EuPd₃B [Pm3̄m] was studied in r2SCAN+U, where its Curie Weiss temperature equals -12 K.